Calculated properties

LDA run on Si₂GeSn (No. 160), -1.5% uniaxial strain parallel to [11-20] finished: DOS within ~0.2 eV of EF = 0.085 states/eV per atom
LDA run on Ge₂Si₃C₃Sn₂ (No. 160), +2% (0001) biaxial strain (remark: doubtful: the k-mesh, or the interpolation on it, may be too coarse) finished: DOS within ~0.2 eV of EF = 0.074 states/eV per atom
r²SCAN+SOC run on Th₂SbN₂ (No. 139), -1% (001) biaxial strain finished: DOS within ~0.2 eV of EF = 0.190 states/eV per atom, strain-induced change in total energy = 2.806 meV/atom, mean in-plane stress (negative in compression) = -2.013 GPa
WC run on SrAg₂Si₂ (No. 139), external pressure of 4 GPa finished: DOS within ~0.2 eV of EF = 0.283 states/eV per atom
LAK run on NbTiMoN₃ (No. 38), -0.8% (001) biaxial strain finished: DOS within ~0.2 eV of EF = 0.092 states/eV per atom
PBE run on NaRhPtBi (No. 216) finished: DOS within ~0.2 eV of EF = 0.876 states/eV per atom, mean magnitude of the group velocity on the Fermi surface = 2.707 10⁵ m/s
SCC-DFTB (tight binding) run on Ag (Im-3m) finished: DOS within ~0.2 eV of EF = 0.349 states/eV per atom, mean magnitude of the group velocity on the Fermi surface = 11.52 10⁵ m/s, energy relative to fcc = 5.57 meV/atom
PBE run on Fe5Ni (R-3m), -0.8% biaxial strain in the (11-20) plane finished: DOS within ~0.2 eV of EF = 0.957 states/eV per atom, spin polarisation near the Fermi level = -51.94 %, highest spin magnetic moment among all atomic sites = 2.809 μB, strain-induced change in total energy = 0.658 meV/atom, mean in-plane stress (negative in compression) = -0.850 GPa
PBE run on HfWSi (No. 46) finished: DOS within ~0.2 eV of EF = 0.523 states/eV per atom
PBEsol run on Cr₃Ge (No. 65) finished: DOS within ~0.2 eV of EF = 0.882 states/eV per atom, mean magnitude of the group velocity on the Fermi surface = 3.136 10⁵ m/s, energy difference ΔE with respect to the Pm-3m phase = 52.87 meV/atom
vdW-DF-cx run on TiC (P3m1) finished: DOS within ~0.2 eV of EF = 0.506 states/eV per atom
PBEsol run on SrPdGa₃ (No. 63), +1% uniaxial strain parallel to [100] finished: DOS within ~0.2 eV of EF = 0.304 states/eV per atom, strain-induced change in total energy = 0.601 meV/atom, uniaxial normal stress (compression negative) = 0.863 GPa
revTPSS run on RuNiGeSi (P4mm), on the lattice of RuPtGeSi finished: DOS within ~0.2 eV of EF = 0.394 states/eV per atom, mean magnitude of the group velocity on the Fermi surface = 3.411 10⁵ m/s
r2SCAN run on Na₄IrO₄ (No. 87) finished: DOS within ~0.2 eV of EF = 1.226 states/eV per atom, spin polarisation near the Fermi level = 14.19 %, highest spin magnetic moment among all atomic sites = 0.302 μB
r²SCAN+rVV10 run on Tl₄C₂Ge (No. 160) finished: DOS within ~0.2 eV of EF = 0.346 states/eV per atom
LDA run on SnSi₃C₂Ge₂ (No. 6), under +2.4% shear between [001] and [010] (remark: doubtful: the k-mesh, or the interpolation on it, may be too coarse) finished: DOS within ~0.2 eV of EF = 0.229 states/eV per atom